First-principles data

crystal & space group & system & method & remark & defect formation energy [eV] \\
\hline
CdAl4P4Se & R3m & neutral Al interstitial, 40-atom cell, from the pure elements & SOGGA & - & 2.84 \\
BaMnCO$_3$F$_2$ & P6$_3$/m, no. 176 & neutral V$_{\mathrm{Ba}}$, 48-atom supercell, referenced to the pure elements & r²SCAN & doubtful: the cell's symmetry or starting geometry may have kept it from a lower structure & 7.58 \\
Pd5Cu2Sb & Fmmm & neutral Sb-on-Pd antisite (site 2 of 3), 32-atom cell, from the pure elements & r2SCAN+SOC & doubtful: it includes the strain energy of another functional's geometry & 0.54 \\
SrPtCuAs2 & P4/nmm & neutral As interstitial, 30-atom cell, from the pure elements & TM & doubtful: it includes the strain energy of another functional's geometry & 1.61 \\
Hf$_3$Ni$_4$Si$_2$ & P31m, no. 157 & neutral V$_{\mathrm{Hf}}$, 27-atom supercell, referenced to the pure elements & PET-OMat-S (machine-learned potential) & - & 3.46 \\
VMnFeCo & F$\bar{4}$3m, no. 216 & neutral v$_{\mathrm{Co}}$, 32-atom supercell, referenced to the pure elements & r²SCAN & doubtful & 2.65 \\
TaPt$_2$S$_2$Se$_4$ & Cm, no. 8 & neutral S$_{\mathrm{Se}}$ (site 3 of 4), 27-atom supercell, referenced to the pure elements & PET-OMat-S (machine-learned potential) & doubtful: it includes the strain energy of another functional's geometry & 0.11 \\
bismuth sulfobromide (BiSBr) & P2$_1$/m, no. 11 & neutral V$_{\mathrm{Bi}}$, 24-atom supercell, referenced to the pure elements & rVV10 & - & 3.14 \\
Y3Pt2Ni & P21/m & neutral Pt-on-Ni antisite, 24-atom cell, from the pure elements & HSE06 & doubtful: it includes the strain energy of another functional's geometry & -1.86 \\
TiWRh$_3$Co$_3$ & P$\bar{4}$m2, no. 115 & neutral W$_{\mathrm{Co}}$ (next to 2 Co, 6 Rh, 2 Ti and 2 W), 32-atom supercell, referenced to the pure elements & r²SCAN & - & 0.88 \\
SrIr2B2 & Fddd & neutral Ir vacancy, 30-atom cell, from the pure elements & r²SCAN & - & 3.02 \\
SrIn$_2$N$_2$ & P6$_3$/mmc, no. 194 & neutral V$_{\mathrm{Sr}}$, 40-atom supercell, referenced to the pure elements & HSE06 & doubtful: it includes the strain energy of another functional's geometry & 5.41 \\
Ta$_3$Si$_2$ & P4/mbm, no. 127 & neutral V$_{\mathrm{Si}}$, supercell size: 30 atoms, chemical potential limit: Si-rich & r²SCAN & - & 1.82 \\
CaPS$_3$ & - & neutral V$_{\mathrm{Ca}}$ in a sheet, 40-atom supercell, referenced to the pure elements & PET-OMat-S+D3(BJ) (machine-learned potential) & - & 5.93 \\
Ga$_3$Al$_3$N$_5$P & Pm, no. 6 & neutral V$_{\mathrm{Ga}}$ (site 2 of 3), 24-atom supercell, referenced to the pure elements & HSE06 & doubtful: it includes the strain energy of another functional's geometry & 2.55 \\
V$_2$MoFe & P4/mmm, no. 123 & neutral v$_{\mathrm{V}}$, 32-atom supercell, referenced to the pure elements & r2SCAN+rVV10 & - & 3.62 \\